formula  space group  system  theory  remark  E<sub>form</sub> [eV atom⁻¹]
monoclinic Cs<sub>3</sub>Bi<sub>3</sub>S<sub>3</sub>TeSe<sub>2</sub>  Cm, #8  -  hybrid DFT (HSE06)  -  -0.77
orthorhombic ordered PtGe<sub>0.5</sub>Sn<sub>0.5</sub>  Pmmn, #59  -  DFT (r2SCAN)  -  -0.52
tetragonal CeCoSb<sub>2</sub>  P4/nmm, #129  -  GAM  doubtful: it includes the strain energy of another functional's geometry  -0.44
monoclinic ordered Al<sub>0.25</sub>Ga<sub>0.75</sub>Te<sub>0.5</sub>S<sub>0.25</sub>Se<sub>0.25</sub>  Cm, #8  -  DFT-LDA  doubtful: it includes the strain energy of another functional's geometry  -0.50
cubic TiCu<sub>5</sub>  F-43m, #216  -  DFT-LDA  -  -0.01
monoclinic Mn<sub>3</sub>Co<sub>2</sub>  C2/c, #15  -  PET-OMat-S (machine-learned potential)  -  -0.02
La5Y3S8  R-3m  -  DFT (r2SCAN)  -  -2.39
Cu2PrGe2  I4/mmm  -  SevenNet-l3i5 (machine-learned potential)  -  -0.55
monoclinic ordered PtSe<sub>1.4</sub>Te<sub>0.6</sub>  Cm, #8  2D sheet, 1 layer  DFT (r2SCAN)  doubtful: it includes the strain energy of another functional's geometry  -0.41
monoclinic ordered Sn<sub>0.5</sub>GeSi<sub>1.5</sub>C  Pm, #6  -  DFT (r2SCAN)  -  0.65
monoclinic Co<sub>4</sub>Ni<sub>4</sub>CuRu<sub>5</sub>  Pm, #6  -  SevenNet-0 (machine-learned potential)  -  0.17
orthorhombic ordered Ta<sub>2.5</sub>Nb<sub>0.5</sub>Cd<sub>2</sub>  Cmmm, #65  -  DFT (r2SCAN)  -  0.16